DFT results

crystal, symmetry, system, theory, remark, result, experiment
WMoGe2Si2, -, "(100)-oriented slab, film thickness ~8 Å, plane indexed on the ordered lattice, Sn replacing the outermost Ge atoms", DFT-PBEsol, -, density of electronic states g(E) within roughly 0.2 eV on either side of the Fermi level 0.597 states/eV per atom, -
Al3P2As (11-20) surface, "P3m1, #156", d_slab = 3.9 Å, RPBE+D3, doubtful: it includes the strain energy of another functional's geometry, surface energy per unit area 0.80 J/m², -
ZnP2, -, "(001) film, about 14 Å thick, with As for the outermost P", AM05, -, IP 4.50 eV, -
Mg3MnO4, C2/m, "Al substituting for Mn, 1 in 6", DFT-HSE06, "doubtful: the moment doesn't fit the electron count, so bands are partly filled on this k-mesh", total spin moment per cell 5 μB; highest spin moment of any atom 4.211 μB, -
CaPb3I8, "P-3m1, #164", -, DFT (LDA), -, theoretical lowest direct band-gap energy E_dir 2.610 eV, -
BaSrTiSnO6, "Pmmm, #47", -, DFT-PBEsol, -, E_f -2.77 eV per atom, -
TaWMoS6, P3m1, "Te substituting for S (site 4 of 6), 1 in 24", r2SCAN+D3(BJ), -, density of electronic states g(E) within roughly 0.4 eV on either side of the Fermi level 0.238 states/eV per atom, -
ordered Ge1.5Si1.5N4, "R3, #146", "Vac_N (q = 0) (next to 2 Ge and 1 Si), periodic cell with 28 atoms", DFT-PBEsol, doubtful, total spin moment per cell 0.480 μB; highest spin moment of any atom 0.067 μB, -
PtNi3, Cmmm, -, optB86b-vdW, doubtful, magnetic moment 0.57 μB/atom, Ni0.75Pt0.25 (alloy): saturation moment per atom = 0.44 μB
Ni4AlAs3, "P-6m2, #187", "Ge_Al, substituted fraction x = 1/4", DFT-PBEsol, -, cell length a 3.603 angstrom; c 9.798 angstrom; mean dopant–neighbour distance over the 6 closest atoms 2.370 angstrom; per-atom volume change ΔV/V_0 0.013 %, -
FeCoPd, "P3m1, #156", -, DFT-PBEsol, -, cell length a 2.634 angstrom; c 6.178 angstrom; ρ_calc 9.895 g/cm^3; average nearest-neighbour interatomic distance 2.485 angstrom; average distance from Pd to its 12 nearest neighbors 2.634 angstrom, -
Ga2Al2PN3, Fmm2, "(110) surface, 9.5 Å film", DFT-PBE, -, IP 4.46 eV, -
MgCNi3, Pm-3m, "neutral Mg vacancy, 35-atom cell, from the pure elements", DFT-r2SCAN, doubtful: it includes the strain energy of another functional's geometry, formation energy 2.43 eV, -
CuPt-type PtAg, -, -, DFT-PBEsol, -, cell length a 2.776 angstrom; c 14.02 angstrom, -
ordered AlP0.25As0.75, "Amm2, #38", "P_i (q = 0), 64-atom simulation cell, with respect to the elemental phases", DFT-PBEsol, -, formation energy 2.66 eV, -
Be2YNbSi2, P-3m1, "(11-20) surface, 3.7 Å film", DFT-PBE, -, average nearest-neighbour interatomic distance 2.364 angstrom; film thickness t from the outermost nuclear positions 2.015 angstrom; separation of the closest pair of atoms 2.213 angstrom, -
Ni8GeSi3, Pm, "neutral Ni vacancy (site 6 of 8), 24-atom cell", DFT-r2SCAN, -, density of electronic states g(E) within roughly 0.4 eV on either side of the Fermi level 0.430 states/eV per atom, -
cuprite Cu2O, -, "N_O, substituted fraction x = 1/8", rSCAN, doubtful: it includes the strain energy of another functional's geometry, substitution energy 2.67 eV, -
Cu2TlTe2, "I4/mmm, #139", "Cd_Cu, substituted fraction x = 1/10", DFT-r2SCAN, -, density of electronic states g(E) within roughly 0.4 eV on either side of the Fermi level 0.351 states/eV per atom, -
Ni2FePt, "P4/mmm, #123", -, DFT-PBE, -, magnetic moment 1.17 μB/atom, -
MgCdTe2, I-42d, -, DFT-PBEsol, -, cell length a 6.457 angstrom; c 12.95 angstrom; ρ_calc 4.821 g/cm^3; average nearest-neighbour interatomic distance 2.792 angstrom; average distance from Mg to its 4 nearest neighbors 2.786 angstrom, -
Zn2SiO4, I-42d, "In substituting for Si, 1 in 4", MACE-MPA-0+D3(BJ) (machine-learned potential), -, substitution energy 5.80 eV, -
TaVN, P4/nmm, "neutral N interstitial, 24-atom cell, from the pure elements", SCAN, doubtful: it includes the strain energy of another functional's geometry, formation energy -1.13 eV, -
RuIrO4, "P-421m, #113", "Sb_Ir, substituted fraction x = 1/4", DFT (LDA), -, density of electronic states g(E) within roughly 0.4 eV on either side of the Fermi level 0.464 states/eV per atom, -